First-principles data

trigonal PbP2O6F2 [P-3, trigonal] by r2SCAN+D3(BJ) => mean electron effective mass 1.24 m_e
Pb2Zn2SeTe3 [P-4m2] by AK13 => mean electron effective mass 1.58 m_e
monoclinic GaBr2I [C2/m, monoclinic], on the lattice of ScBr2I by rev-vdW-DF2 => mean electron effective mass 0.32 m_e
hexagonal SnZnSe2 [P63mc, hexagonal] by HSE06 => mean electron effective mass 0.38 m_e